First-principles data

Q: What does DFT (r2SCAN) give for FeTeS (Pmn21) (at 300 K)?
A: The wavenumber below which vibrational modes carry 50% of the heat current is 78 1/cm and the wavenumber below which vibrational modes carry 90% of the heat current is 158 1/cm.

Q: What does DFT (r2SCAN) give for NaNiIO6 (No. 149) (at 600 K)?
A: The wavenumber below which vibrational modes carry 50% of the heat current is 92 1/cm and the wavenumber below which vibrational modes carry 90% of the heat current is 217 1/cm.